Simulation summary

When the recoil ejection of H from the surface of Si(100)-(2×1):H surface (initially one H per dimer atom) with HCl added at a coverage of 2.5 nm⁻² (momentum imparted along the outward normal to H lying 0.32 Å below the uppermost atom and held to the surface by 1 H-Si bond, 1.18 nm² surface cell at 0 K) is calculated with r2SCAN molecular dynamics (remark: this method missed its lab check on differences between elements' cohesive energies; from the kinematics of one elastic head-on hit from behind, so not a sputtering threshold), the minimum He ion energy to give the threshold recoil is 6.32 eV, the minimum Ne ion energy to give the threshold recoil is 22.4 eV, the minimum Ar ion energy to give the threshold recoil is 42.3 eV, the minimum Kr ion energy to give the threshold recoil is 86.5 eV, the minimum Xe ion energy to give the threshold recoil is 134 eV and the minimum electron energy to give the threshold recoil is 1.86 keV.